DFT results

compound & case & functional & remark & result \\
\hline
reaction cyclo[C(CH$_2$CH$_3$)(SiI)CHCHCHCH]* → cyclo[C(CH$_2$CH$_3$)(Si)CHCHCHCH]* + I* on Ni/Si-terminated NiSi(010) (axes b < a < c) & - & optB88-vdW//rev-vdW-DF2 & the same calculation in rev-vdW-DF2 missed its lab check; the saddle has no imaginary mode on a rigid slab & E$_{TS}$ − E$_{IS}$, with the adsorbed reactant as initial state 0.01 eV \\
the reaction Rh(CH2CHCH2)3* → Rh(CH2CHCH2)2(CH2CHCH)* + H* on Rh(211) precovered with 7.3 CO per nm² & 1.78 nm² cell & RPBE//rev-vdW-DF2 & an adsorbed state may be short-lived; the barrier may be too high, as the path starts above the reactants' lowest state; the reactant is unbound in this method, so this means little & E$_{TS}$ − E$_{IS}$, with the adsorbed reactant as initial state 1.23 eV \\
reaction Ru(chd)(CO)3* → Ru(chd)(CO)2* + CO* on Ru(10-15) precovered with 5.9 CO per nm² & 1.69 nm² cell, chd: 1,3-cyclohexadiene & rev-vdW-DF2 & this method missed its lab check on clean surfaces' barriers & E$_{TS}$ − E$_{IS}$, with the adsorbed reactant as initial state 0.12 eV \\
reaction Mo((CH3)3CN)2(N(CH3)2)2* → Mo((CH3)3CN)2(CH3NCH2)(N(CH3)2)* + H* on Si-terminated Mo3Si(110) & - & RPBE//rev-vdW-DF2 & the reactant is unbound in this method, so this means little & E$_{TS}$ − E$_{IS}$, with the adsorbed reactant as initial state 0.63 eV \\
reaction Mo(PhEt)2* → Mo(cyclo[C(CHCH3)CHCHCHCHCH])(PhEt)* + H* on Mo(321) & PhEt: ethylbenzene & rev-vdW-DF2 & this method missed its lab check; an adsorbate's ring lies on the surface, and has nearly left its metal & E$_{TS}$ − E$_{IS}$, with the adsorbed reactant as initial state 0.42 eV \\
reaction SiH3CH3* → CH3* + SiH3* on Si-terminated CoSi2(111) precovered with 1.3 iPr-amd per nm² & 1.49 nm² cell, iPr-amd: N,N'-diisopropylacetamidinate & r²SCAN+rVV10//rev-vdW-DF2 & the same calculation in rev-vdW-DF2 missed its lab check on clean surfaces' barriers & E$_{TS}$ − E$_{IS}$, with the adsorbed reactant as initial state 1.69 eV; E$_a$,rev (from separately adsorbed products) 2.48 eV; transition-state energy relative to the gas-phase reactant 1.43 eV \\
MoCl$_5$* → MoCl$_4$* + Cl* step on Si-terminated t-MoSi$_2$(112) at a N(CH$_3$)$_2$ precoverage of 3.2 nm⁻² & slab cell with a surface area of 1.24 nm² & rev-vdW-DF2 & this method missed its lab check on clean surfaces' barriers & E$_{TS}$ − E$_{IS}$, with the adsorbed reactant as initial state 0.31 eV; transition-state energy relative to the gas-phase reactant -2.12 eV; change in transition-state energy from the clean surface, with both energies relative to the gas 1.28 eV \\
reaction Ir(EtCp)(cod)* → Ir(cyclo[C(CHCH3)CHCHCHCH])(cod)* + H* on Ir(111) precovered with 3.7 CO per nm² & 1.61 nm² cell, cod: 1,5-cyclooctadiene & rev-vdW-DF2 & this method missed its lab check on clean surfaces' barriers & E$_{TS}$ − E$_{IS}$, with the adsorbed reactant as initial state 0.60 eV \\
bond scission of adsorbed Ni(CH$_2$CHCH$_2$)$_2$ that gives Ni(CH$_2$CHCH$_2$)* and CH$_2$CHCH$_2$* on the Al-terminated (10-11) surface of Ni$_2$Al$_3$ & - & r²SCAN+rVV10//rev-vdW-DF2 & the same calculation in rev-vdW-DF2 missed its lab check & E$_{TS}$ − E$_{IS}$, with the adsorbed reactant as initial state 0.25 eV; transition-state energy relative to the gas-phase reactant -3.20 eV \\
the reaction [CH3][N]1[Si]2[N]([CH3])[C]12[CH3]* → cyclo[C(CH3)N(CH3)SiN(CH3)]* on Co(0001) & - & RPBE//rev-vdW-DF2 & an earlier saddle may be higher; further bonds break past the saddle & E$_{TS}$ − E$_{IS}$, with the adsorbed reactant as initial state 1.71 eV \\
Ni(CH$_2$CHCH$_2$)$_2$* → Ni(CH$_2$CHCH$_2$)(CH$_2$CHCH)* + H* on Al/Ni-terminated NiAl(110) with 5.3 preadsorbed C$_2$H$_5$ per nm² & slab cell with a surface area of 0.94 nm² & r²SCAN+rVV10//rev-vdW-DF2 & the same calculation in rev-vdW-DF2 missed its lab check on clean surfaces' barriers; the layer has a lower arrangement that the search missed; the layer rearranges into a higher form than its reference, and a lower one may exist & E$_{TS}$ − E$_{IS}$, with the adsorbed reactant as initial state 1.48 eV; transition-state energy relative to the gas-phase reactant 0.87 eV \\
CH$_3$CH* → CH$_3$* + CH* on Al/Ru-terminated RuAl(110) & - & r²SCAN+rVV10//rev-vdW-DF2 & the same calculation in rev-vdW-DF2 missed its lab check; the slab's lower magnetic state isn't used & E$_{TS}$ − E$_{IS}$, with the adsorbed reactant as initial state 1.06 eV \\